According to DFT (r2SCAN), Au3GaBi2 (space group I4/mmm) has a crystallographic density Dx of 12.55 g/cm^3, a nearest-neighbor distance averaged over all atoms of 2.715 angstrom, a cell length a of 4.108 angstrom, a unit-cell parameter c of 16.92 angstrom and an average of the 6 shortest interatomic distances from the Ga site of 2.789 angstrom. According to DFT (r2SCAN), In2Ga2PSbAs2 (space group No. 6) has a crystallographic density Dx of 5.295 g/cm^3, a nearest-neighbor distance averaged over all atoms of 2.509 angstrom, a cell length a of 5.973 angstrom, a b-axis lattice constant of 4.212 angstrom, a unit-cell parameter c of 8.372 angstrom and a cell angle beta (conventional cell) of 90.02 degrees. At the DFT (PBEsol) level, HgInGaTe4 (space group I-4) shows a crystallographic density Dx of 6.523 g/cm^3, a nearest-neighbor distance averaged over all atoms of 2.689 angstrom, a cell length a of 6.120 angstrom, a unit-cell parameter c of 12.17 angstrom and an average of the 4 shortest interatomic distances from the Hg site of 2.827 angstrom. At the DFT (r2SCAN) level, Y2Se2S (space group No. 2) shows a crystallographic density Dx of 4.378 g/cm^3, a nearest-neighbor distance averaged over all atoms of 2.773 angstrom, a cell length a of 6.988 angstrom, a b-axis lattice constant of 6.992 angstrom, a unit-cell parameter c of 7.024 angstrom and a mean bond length at the Se site for 4-fold coordination of 2.869 angstrom. At the DFT (r2SCAN) level, Ga7PAs6 (space group I-4m2) shows a crystallographic density Dx of 5.135 g/cm^3, a nearest-neighbor distance averaged over all atoms of 2.436 angstrom, a cell length a of 3.988 angstrom, a unit-cell parameter c of 39.39 angstrom and an average of the 4 shortest interatomic distances from the As site of 2.448 angstrom. At the DFT (r2SCAN) level, strontium nitride (Sr3N2) (space group No. 167) shows a crystallographic density Dx of 4.287 g/cm^3, a nearest-neighbor distance averaged over all atoms of 2.584 angstrom, a cell length a of 6.628 angstrom, a unit-cell parameter c of 17.77 angstrom and an average of the 4 shortest interatomic distances from the Sr site of 2.646 angstrom. According to DFT (r2SCAN), ordered Si0.5Sn0.5 (space group No. 166) has a crystallographic density Dx of 4.496 g/cm^3, a nearest-neighbor distance averaged over all atoms of 2.555 angstrom, a cell length a of 4.209 angstrom, a unit-cell parameter c of 21.20 angstrom and an average of the 4 shortest interatomic distances from the Sn site of 2.689 angstrom. According to DFT (PBEsol), CsNaLi2Te2 (space group No. 99) has a crystallographic density Dx of 3.721 g/cm^3, a nearest-neighbor distance averaged over all atoms of 2.996 angstrom, a cell length a of 4.655 angstrom, a unit-cell parameter c of 8.752 angstrom and an average of the 14 shortest interatomic distances from the Na site of 3.764 angstrom. At the DFT (r2SCAN) level, Tl2CaF4 (space group No. 139) shows a crystallographic density Dx of 6.466 g/cm^3, a nearest-neighbor distance averaged over all atoms of 2.323 angstrom, a cell length a of 4.421 angstrom, a unit-cell parameter c of 13.79 angstrom and an average of the 6 shortest interatomic distances from the Ca site of 2.225 angstrom. According to DFT (r2SCAN), Pb4SnS3Te2 (space group Imm2) (remark: doubtful: the cells may differ in a second way, such as a distortion that only some of them made, so their differences needn't come from the stated change) has a crystallographic density Dx of 7.293 g/cm^3, a nearest-neighbor distance averaged over all atoms of 3.004 angstrom, a unit-cell parameter c of 21.82 angstrom and a mean bond length at the Te site for 6-fold coordination of 3.172 angstrom. According to DFT (r2SCAN), V10NiPt (space group No. 2) has a crystallographic density Dx of 8.061 g/cm^3, a nearest-neighbor distance averaged over all atoms of 2.541 angstrom, a cell length a of 4.906 angstrom, a b-axis lattice constant of 6.054 angstrom, a unit-cell parameter c of 6.405 angstrom and a mean bond length at the Pt site for 14-fold coordination of 2.763 angstrom. At the hybrid DFT (HSE06) level, Sr2Mg4Bi3Sb (space group No. 38) shows a crystallographic density Dx of 5.546 g/cm^3, a nearest-neighbor distance averaged over all atoms of 3.061 angstrom, a cell length a of 6.418 angstrom, a b-axis lattice constant of 6.419 angstrom, a unit-cell parameter c of 14.84 angstrom and a mean bond length at the Bi site for 4-fold coordination of 2.947 angstrom. At the DFT (r2SCAN) level, WCu4Al3 (space group No. 139) shows a crystallographic density Dx of 8.214 g/cm^3, a nearest-neighbor distance averaged over all atoms of 2.540 angstrom, a cell length a of 3.853 angstrom, a unit-cell parameter c of 14.13 angstrom and an average of the 8 shortest interatomic distances from the Cu site of 2.615 angstrom. At the DFT (r2SCAN) level, TiTaGaAl (space group Pmmm) shows a crystallographic density Dx of 8.474 g/cm^3, a nearest-neighbor distance averaged over all atoms of 2.801 angstrom, a cell length a of 3.940 angstrom, a b-axis lattice constant of 3.984 angstrom, a unit-cell parameter c of 4.064 angstrom and an average of the 12 shortest interatomic distances from the Ta site of 2.826 angstrom. At the DFT (r2SCAN) level, Li2ZnSiS4 (space group No. 121) shows a crystallographic density Dx of 2.562 g/cm^3, a nearest-neighbor distance averaged over all atoms of 2.230 angstrom, a cell length a of 5.210 angstrom, a unit-cell parameter c of 11.25 angstrom and an average of the 4 shortest interatomic distances from the Li site of 2.394 angstrom. According to DFT (PBEsol), NaAgGa2O4 (space group No. 166) (2 + 2 superlattice) has a crystallographic density Dx of 5.719 g/cm^3, a nearest-neighbor distance averaged over all atoms of 2.028 angstrom, a cell length a of 3.007 angstrom, a unit-cell parameter c of 74.39 angstrom, a mean bond length at the Ag site for 2-fold coordination of 2.078 angstrom and a mean bond length at the Na site for 2-fold coordination of 2.093 angstrom. As measured, unstrained Li2Te (fluorite, Fm-3m) has a density of 3.39 g/cm³ (X-ray). According to DFT (r2SCAN), antifluorite Li2Te (space group Fm-3m) (-0.5% biaxial strain in the (001) plane) has a crystallographic density Dx of 3.426 g/cm^3, a nearest-neighbor distance averaged over all atoms of 2.813 angstrom, a distance from lithium to the closest atom in its first coordination shell of 2.813 angstrom, a distance from Li to its farthest first-shell neighbor of 2.813 angstrom and an εzz (z normal to the (001) plane) of 0.318 %. At the DFT (r2SCAN) level, Cs2Li4BiSb (space group No. 25) shows a crystallographic density Dx of 3.939 g/cm^3, a nearest-neighbor distance averaged over all atoms of 3.027 angstrom, a cell length a of 4.865 angstrom, a b-axis lattice constant of 7.602 angstrom, a unit-cell parameter c of 7.116 angstrom and a mean bond length at the Sb site for 6-fold coordination of 2.822 angstrom. At the DFT (r2SCAN) level, ZrV5O3 (space group No. 157) shows a crystallographic density Dx of 6.403 g/cm^3, a nearest-neighbor distance averaged over all atoms of 2.061 angstrom, a cell length a of 4.811 angstrom, a unit-cell parameter c of 5.097 angstrom and a V-site bond distance averaged over the first neighbor shell of 2.590 angstrom. According to DFT (r2SCAN), MgAl2Te4 (space group No. 97) has a crystallographic density Dx of 4.590 g/cm^3, a nearest-neighbor distance averaged over all atoms of 2.735 angstrom, a cell length a of 7.986 angstrom, a unit-cell parameter c of 6.679 angstrom and an average of the 8 shortest interatomic distances from the Mg site of 3.375 angstrom. In the lab, ZnSnAs2 (chalcopyrite, I-42d) shows a density of 5.53 g/cm³ (pycnometric). At the DFT (r2SCAN) level, zinc tin arsenide (ZnSnAs2) (space group No. 160) shows a crystallographic density Dx of 5.478 g/cm^3, a nearest-neighbor distance averaged over all atoms of 2.509 angstrom, a cell length a of 4.153 angstrom, a unit-cell parameter c of 20.33 angstrom and a minimum distance from Sn to any other atom of 2.569 angstrom. At the DFT (r2SCAN) level, ZrMo3N2 (space group No. 38) shows a crystallographic density Dx of 8.567 g/cm^3, a nearest-neighbor distance averaged over all atoms of 2.049 angstrom, a cell length a of 3.054 angstrom, a b-axis lattice constant of 7.019 angstrom, a unit-cell parameter c of 7.361 angstrom and an average of the 3 shortest interatomic distances from the Mo site of 2.089 angstrom. According to r2SCAN+D3(BJ), SnPt3S8 (space group C2/m) has a crystallographic density Dx of 6.706 g/cm^3, a nearest-neighbor distance averaged over all atoms of 2.404 angstrom, a cell length a of 22.37 angstrom, a b-axis lattice constant of 3.575 angstrom, a unit-cell parameter c of 6.183 angstrom and a cell angle beta (conventional cell) of 105.9 degrees. According to hybrid DFT (HSE06), Cd3Zn2S4Te (space group Imm2) has a crystallographic density Dx of 4.875 g/cm^3, a nearest-neighbor distance averaged over all atoms of 2.460 angstrom, a cell length a of 4.101 angstrom, a b-axis lattice constant of 20.94 angstrom, a unit-cell parameter c of 5.742 angstrom and a mean bond length at the S site for 4-fold coordination of 2.472 angstrom.